With r2SCAN+rVV10, we obtain for tetragonal P42/nmc ZrO₂ (lattice-matched to the polar phase's (011) plane under -3% biaxial strain, in its own preferred orientation by energy) an effective coordination number of Zr of 6.5, a mean bond length around Zr of 2.140 Å, an effective coordination number of O of 3.2 and a mean bond length around O of 2.140 Å.